First-principles data

tantalum(IV) sulfide (TaS2), freestanding sheet, bilayer, parallel stacking, S above subsurface S | LDA | vacuum work function 5.3 eV
GeBi2Te4, freestanding sheet, parallel-stacked bilayer, Te on top of Te | rev-vdW-DF2 (remark: doubtful) | vacuum work function 4.4 eV
YInCl2, freestanding sheet, two monolayers stacked with a 180° twist, chlorine above chlorine | PBE+D3(BJ) (remark: doubtful) | vacuum work function 4.6 eV
HfSTe, freestanding sheet | PBE+D3(BJ) | vacuum work function 4.7 eV
GeBi2SeTe3, freestanding sheet, two monolayers in the same orientation, selenium above bismuth | rVV10 (remark: doubtful) | vacuum work function 4.3 eV
GeGaSbTe4, freestanding sheet, parallel-stacked bilayer, Te on top of Te | LDA (remark: doubtful) | vacuum work function 5.1 eV
niobium disulphide (NbS2), freestanding sheet, bilayer, one layer rotated by 180°, S at the hollow site | LDA | vacuum work function 6.3 eV
Tl2O, sheet, two layers, parallel, Tl over Tl | PBEsol+D3(BJ) (remark: doubtful) | vacuum work function 4.5 eV
InPN2, freestanding sheet | PBE+D3(BJ) (remark: doubtful) | vacuum work function 4.2 eV
PbGeSe2Te, freestanding sheet, two monolayers stacked with a 180° twist, selenium above selenium | LDA (remark: doubtful) | vacuum work function 6.1 eV
VTeSe, freestanding sheet, bilayer, one layer rotated by 180°, Se at the hollow site | PBE+D3(BJ) (remark: doubtful) | vacuum work function 4.7 eV
Al2GeI2, freestanding sheet, bilayer, one layer rotated by 180°, I directly above Al | r²SCAN+D3(BJ) | vacuum work function 4.5 eV
TaSTe, freestanding sheet | LDA (remark: doubtful) | vacuum work function 4.3 eV
Ce2TeI2, freestanding sheet | PBEsol+D3 | vacuum work function 3.8 eV
VSSe, freestanding sheet, two monolayers in the same orientation, selenium above vanadium | revPBE (remark: doubtful) | vacuum work function 5.4 eV
Cd2AsI, freestanding sheet, bilayer, 0° twist, I at the hollow site | LDA (remark: doubtful) | vacuum work function 4.6 eV